First-principles data

formula, space group, case, method, result
ZrS2, P-3m1, "temperature: 300, carriers: electrons, doping: 19", DFT (r2SCAN), "ratio of the best axis's peak power factor with electrons at 300 K by AMSET to the worst axis's at that doping 5.2; peak figure of merit with electrons at 300 K for an assumed lattice 0.54; electrons' deformation potential 3.5 eV; electronic permittivity, as AMSET was given it 8.1"
rhombohedral Ba2PI, R-3m, "temperature: 300, carriers: electrons, doping: 19", DFT (r2SCAN), "ratio of the best axis's peak power factor with electrons at 300 K by AMSET to the worst axis's at that doping 1.1; peak figure of merit with electrons at 300 K for an assumed lattice 0.41; electrons' deformation potential 3.5 eV; electronic permittivity, as AMSET was given it 5.2; static permittivity, as AMSET was given it 12.1; polar phonon's effective energy 22 meV"
cubic Sr16ZrGe15O48, Fm-3m, "temperature: 300, carriers: electrons, doping: 19", DFT (r2SCAN), "ratio of the best axis's peak power factor with electrons at 300 K by AMSET to the worst axis's at that doping 1.0; peak figure of merit with electrons at 300 K for an assumed lattice 0.10; electrons' deformation potential 11.6 eV; electronic permittivity, as AMSET was given it 4.2; static permittivity, as AMSET was given it 21.6"
Cd2SnGeP4, I-4, "temperature: 300, carriers: electrons, doping: 19", DFT (r2SCAN), "ratio of the best axis's peak power factor with electrons at 300 K by AMSET to the worst axis's at that doping 1.0; peak figure of merit with electrons at 300 K for an assumed lattice 0.25; electrons' deformation potential 6.9 eV; electronic permittivity, as AMSET was given it 10.8; static permittivity, as AMSET was given it 13.4"